- a-InGaZnO₄ model prepared by cooling at 3 K/ps, O atom (bonded to 3 Ga; 2.55 Å from the defect) at interstitial H (charge -1; as H on metal; nearest metals In at 1.8 Å, Ga at 2.1 Å, Ga at 2.6 Å, Ga at 2.8 Å and Ga at 2.8 Å): LAK on r2SCAN geometries (remark: such values missed their lab check; a learned potential made the glass; usually not the lowest form at this charge; includes a lasting rearrangement of the glass) quadrupole coupling C_Q of ¹⁷O 5.17 MHz
- non-crystalline In–Ga–Zn oxide with [In]:[Ga]:[Zn] = 2:1:1, O atom (bonded to 1 In, 1 Ga and 1 Zn; 3.54 Å from the defect) at interstitial H (charge +1; as a hydroxyl; nearest metals Zn at 2.4 Å, Ga at 2.5 Å, In at 2.6 Å, In at 2.7 Å and In at 2.7 Å): r²SCAN (remark: such values missed their lab check; a learned potential made the glass) quadrupole coupling C_Q of ¹⁷O 6.41 MHz, field-gradient asymmetry η 0.27
- amorphous oxide of Ga and Zn in the atomic ratio 1:1, O atom (bonded to 2 Ga and 1 Zn; 3.25 Å from the defect) at interstitial H (charge +1; as a hydroxyl; nearest metals Ga at 2.4 Å, Ga at 2.5 Å, Ga at 2.5 Å, Zn at 2.6 Å and Zn at 2.7 Å): LAK on r2SCAN geometries (remark: such values missed their lab check; a learned potential made the glass) quadrupole coupling C_Q of ¹⁷O 6.03 MHz
- non-crystalline In–Ga–Zn oxide with [In]:[Ga]:[Zn] = 4:1:1, O atom (bonded to 2 In, 1 Ga and 1 Zn; 3.45 Å from the defect) at an O vacancy (charge 0; the missing O was bonded to 3 In and 1 Zn; nearest metals In at 1.9 Å, In at 2.0 Å, In at 2.4 Å, Zn at 2.7 Å and Ga at 3.6 Å): r²SCAN (remark: such values missed their lab check; a learned potential made the glass; it may ionize in a larger cell) quadrupole coupling C_Q of ¹⁷O 1.24 MHz, field-gradient asymmetry η 0.03
- amorphous oxide of In and Zn in the atomic ratio 1:3, O atom (bonded to 4 Zn; 2.49 Å from the defect) at an O vacancy holding one H (charge +1; as H on metal; the missing O was bonded to 1 In and 3 Zn; nearest metals Zn at 1.9 Å, In at 2.1 Å, Zn at 2.3 Å, Zn at 2.8 Å and Zn at 3.2 Å): r²SCAN (remark: such values missed their lab check; a learned potential made the glass) quadrupole coupling C_Q of ¹⁷O 2.93 MHz, field-gradient asymmetry η 0.28
- amorphous oxide of In and Zn in the atomic ratio 1:1, O atom (bonded to 3 In; 2.88 Å from the defect) at interstitial H (charge +1; as a hydroxyl; nearest metals In at 2.5 Å, In at 2.6 Å, In at 2.9 Å, In at 3.2 Å and Zn at 3.2 Å): HSE06 on r2SCAN geometries (remark: such values missed their lab check; a learned potential made the glass; includes a lasting rearrangement of the glass) quadrupole coupling C_Q of ¹⁷O 5.14 MHz
- non-crystalline In–Ga–Zn oxide with [In]:[Ga]:[Zn] = 2:3:1, O atom (bonded to 2 In and 1 Ga; 3.89 Å from the defect) at interstitial H (charge -1; as H on metal; nearest metals Ga at 1.5 Å, Ga at 1.9 Å, Ga at 3.1 Å, Ga at 3.6 Å and In at 3.8 Å): LAK on r2SCAN geometries (remark: such values missed their lab check; a learned potential made the glass; usually not the lowest form at this charge; includes a lasting rearrangement of the glass) quadrupole coupling C_Q of ¹⁷O 3.85 MHz
- amorphous oxide of Ga and Zn in the atomic ratio 2:1, O atom (bonded to 2 Ga and 1 Zn; 2.89 Å from the defect) at an O vacancy (charge 0; the missing O was bonded to 2 Ga and 1 Zn; nearest metals Ga at 1.5 Å, Ga at 1.7 Å, Zn at 2.2 Å, Ga at 3.2 Å and Ga at 3.3 Å): r²SCAN (remark: such values missed their lab check; a learned potential made the glass) quadrupole coupling C_Q of ¹⁷O 5.40 MHz, field-gradient asymmetry η 0.29
- amorphous In-Zn oxide (In:Zn = 5:1), O atom (bonded to 4 In; 3.08 Å from the defect) at interstitial H (charge -1; as H on metal; nearest metals In at 1.9 Å, In at 1.9 Å, Zn at 2.8 Å, Zn at 2.9 Å and In at 3.1 Å): r²SCAN (remark: such values missed their lab check; a learned potential made the glass; usually not the lowest form at this charge; includes a lasting rearrangement of the glass) quadrupole coupling C_Q of ¹⁷O 2.90 MHz, field-gradient asymmetry η 0.31
- amorphous In-Ga-Zn oxide (In:Ga:Zn = 10:1:1), O atom (bonded to 4 In; to 3 In without the defect; 2.72 Å from the defect) at an O vacancy holding two H (charge +2; as one H on metal and a hydroxyl; the missing O was bonded to 3 In and 1 Zn; nearest metals In at 1.9 Å, In at 2.3 Å, Zn at 2.6 Å, In at 2.8 Å and In at 3.4 Å): LAK on r2SCAN geometries (remark: such values missed their lab check; a learned potential made the glass) quadrupole coupling C_Q of ¹⁷O -2.26 MHz
- amorphous oxide of Ga and Zn in the atomic ratio 5:1, O atom (bonded to 3 Ga; 3.87 Å from the defect) (the higher in coupling of 2 such) at an O vacancy holding two H (charge +2; as one H on metal and a hydroxyl; the missing O was bonded to 3 Ga; nearest metals Ga at 1.8 Å, Ga at 1.9 Å, Ga at 2.2 Å, Ga at 3.4 Å and Ga at 3.7 Å): LAK on r2SCAN geometries (remark: such values missed their lab check; a learned potential made the glass) quadrupole coupling C_Q of ¹⁷O 5.55 MHz
- non-crystalline In–Ga–Zn oxide with [In]:[Ga]:[Zn] = 2:1:2, O atom (bonded to 2 In, 1 Ga and 1 Zn at 1.82 to 2.36 Å), pristine structure from quench run 2: r²SCAN (remark: such values missed their lab check; a learned potential made the glass) quadrupole coupling C_Q of ¹⁷O 2.56 MHz, field-gradient asymmetry η 0.60
- non-crystalline In–Ga–Zn oxide with [In]:[Ga]:[Zn] = 1:1:4, O atom (bonded to 2 In and 2 Zn at 2.01 to 2.17 Å), pristine structure from quench run 3: LAK on r2SCAN geometries (remark: such values missed their lab check; a learned potential made the glass) quadrupole coupling C_Q of ¹⁷O -3.33 MHz
- non-crystalline In–Ga–Zn oxide with [In]:[Ga]:[Zn] = 2:1:3, O atom (bonded to 1 In, 1 Ga and 2 Zn; 3.46 Å from the defect) at an O vacancy holding one H (charge +1; as H on metal; the missing O was bonded to 1 In, 1 Ga and 2 Zn; nearest metals Ga at 1.8 Å, Zn at 2.0 Å, Zn at 2.4 Å, In at 2.6 Å and Zn at 3.5 Å): HSE06 on r2SCAN geometries (remark: such values missed their lab check; a learned potential made the glass) quadrupole coupling C_Q of ¹⁷O 1.85 MHz
- amorphous In-Ga oxide (In:Ga = 1:1), O atom (bonded to 3 In and 1 Ga; to 2 In and 1 Ga without the defect; 3.36 Å from the defect) at an O vacancy holding two H (charge +2; as one H on metal and a hydroxyl; the missing O was bonded to 2 In and 1 Ga; nearest metals Ga at 1.9 Å, In at 2.3 Å, In at 2.3 Å, Ga at 3.6 Å and In at 3.7 Å): r²SCAN (remark: such values missed their lab check; a learned potential made the glass) quadrupole coupling C_Q of ¹⁷O -1.85 MHz, field-gradient asymmetry η 0.48
- non-crystalline In–Ga–Zn oxide with [In]:[Ga]:[Zn] = 3:1:1, O atom (bonded to 3 In and 1 Ga; to 2 In and 2 Zn without the defect; 3.56 Å from the defect) at interstitial H (charge -1; as a hydroxyl; nearest metals In at 2.5 Å, In at 2.6 Å, In at 2.7 Å, Zn at 2.8 Å and In at 2.8 Å): HSE06 on r2SCAN geometries (remark: such values missed their lab check; a learned potential made the glass; metals trap two of the electrons, and in HSE06 such forms are almost never as stable as charge +1; includes a lasting rearrangement of the glass) quadrupole coupling C_Q of ¹⁷O -2.13 MHz
- amorphous In-Ga-Zn oxide (In:Ga:Zn = 5:1:6), O atom (bonded to 2 In, 1 Ga and 1 Zn; 3.26 Å from the defect) at an O vacancy (charge +2; the missing O was bonded to 1 In and 3 Zn; nearest metals Zn at 2.0 Å, In at 2.3 Å, Zn at 2.4 Å, Zn at 2.5 Å and In at 3.6 Å): LAK on r2SCAN geometries (remark: such values missed their lab check; a learned potential made the glass) quadrupole coupling C_Q of ¹⁷O 2.18 MHz
- non-crystalline In–Ga–Zn oxide with [In]:[Ga]:[Zn] = 1:3:6, O atom (bonded to 2 Ga and 1 Zn; to 1 In, 2 Ga and 1 Zn without the defect; 2.98 Å from the defect) at interstitial H (charge -1; as a hydroxyl; nearest metals Ga at 2.3 Å, Zn at 2.4 Å, Zn at 2.5 Å, Zn at 2.6 Å and Zn at 2.6 Å): HSE06 on r2SCAN geometries (remark: such values missed their lab check; a learned potential made the glass; metals trap two of the electrons, and in HSE06 such forms are almost never as stable as charge +1; includes a lasting rearrangement of the glass) quadrupole coupling C_Q of ¹⁷O 3.29 MHz
- amorphous oxide of Ga and Zn in the atomic ratio 1:5, O atom (bonded to 4 Zn; 2.78 Å from the defect) at an O vacancy holding one H (charge -1; as H on metal; the missing O was bonded to 4 Zn; nearest metals Zn at 1.4 Å, Zn at 1.6 Å, Zn at 1.8 Å, Zn at 2.2 Å and Zn at 3.6 Å): r²SCAN (remark: such values missed their lab check; a learned potential made the glass; metals trap two of the electrons, and in HSE06 such forms are almost never as stable as charge +1) quadrupole coupling C_Q of ¹⁷O -2.21 MHz, field-gradient asymmetry η 0.78
- non-crystalline In–Ga–Zn oxide with [In]:[Ga]:[Zn] = 3:2:1, O atom (bonded to 3 In; 3.89 Å from the defect) at interstitial H (charge +1; as a hydroxyl; nearest metals In at 2.4 Å, In at 2.6 Å, Ga at 2.6 Å, Ga at 2.6 Å and Zn at 2.7 Å): LAK on r2SCAN geometries (remark: such values missed their lab check; a learned potential made the glass) quadrupole coupling C_Q of ¹⁷O 4.23 MHz
- amorphous In-Ga-Zn oxide (In:Ga:Zn = 3:1:2), O atom (bonded to 3 In and 1 Zn at 2.04 to 2.41 Å), defect-free, quenched sample 4: HSE06 on r2SCAN geometries (remark: such values missed their lab check; a learned potential made the glass) quadrupole coupling C_Q of ¹⁷O 3.40 MHz
- non-crystalline In–Ga–Zn oxide with [In]:[Ga]:[Zn] = 2:2:1, O atom (bonded to 1 In, 1 Ga and 1 Zn; 2.85 Å from the defect) at interstitial H (charge -1; as H on metal; nearest metals Ga at 1.7 Å, Zn at 1.7 Å, In at 3.0 Å, Ga at 3.0 Å and In at 3.2 Å): LAK on r2SCAN geometries (remark: such values missed their lab check; a learned potential made the glass; usually not the lowest form at this charge; includes a lasting rearrangement of the glass; the sign means little, as η is near 1) quadrupole coupling C_Q of ¹⁷O -4.67 MHz
- amorphous oxide of In and Ga in the atomic ratio 1:2, O atom (bonded to 2 In and 2 Ga; 3.69 Å from the defect) at interstitial H (charge -1; as a hydroxyl; nearest metals In at 2.4 Å, In at 2.7 Å, In at 2.7 Å, In at 2.8 Å and In at 3.0 Å): LAK on r2SCAN geometries (remark: such values missed their lab check; a learned potential made the glass; it may ionize in a larger cell; metals trap two of the electrons, and in HSE06 such forms are almost never as stable as charge +1; includes a lasting rearrangement of the glass) quadrupole coupling C_Q of ¹⁷O 4.07 MHz
- non-crystalline In–Ga–Zn oxide with [In]:[Ga]:[Zn] = 4:2:3, O atom (bonded to 2 In, 1 Ga and 1 Zn at 1.97 to 2.23 Å), pristine structure from quench run 2: HSE06 on r2SCAN geometries (remark: such values missed their lab check; a learned potential made the glass) quadrupole coupling C_Q of ¹⁷O -3.49 MHz